{"formula": "monoclinic C7H4N3OTl", "sg": "P2_1/c, monoclinic", "xc": "r2SCAN+rVV10", "field gradient Vzz (Tl) [×10²¹ V/m²]": -10.1, "field gradient's asymmetry (Tl)": 0.80, "field gradient Vzz (O) [×10²¹ V/m²]": 19.9, "field gradient's asymmetry (O)": 0.97, "quadrupole coupling size (O) [MHz]": 12.3, "highest NQR line (O) [MHz]": 3.27}
{"formula": "tetragonal CuFe2MnN", "sg": "P4/mmm, tetragonal", "xc": "r2SCAN meta-GGA", "field gradient Vzz (Mn) [×10²¹ V/m²]": -5.01, "field gradient's asymmetry (Mn)": 0.00, "quadrupole coupling size (Mn) [MHz]": 40.0, "highest NQR line (Mn) [MHz]": 12.0, "field gradient Vzz (Fe) [×10²¹ V/m²]": -5.01, "field gradient's asymmetry (Fe)": 0.25}
{"formula": "tetragonal RhZn4Zr5", "sg": "P4/mmm, tetragonal", "xc": "r2SCAN meta-GGA", "field gradient Vzz (Rh) [×10²¹ V/m²]": -6.25, "field gradient's asymmetry (Rh)": 0.00}
{"formula": "tetragonal BaCu2InSe4", "sg": "I-42m, tetragonal", "xc": "r2SCAN+rVV10", "field gradient Vzz (Se) [×10²¹ V/m²]": -25.2, "field gradient's asymmetry (Se)": 0.08}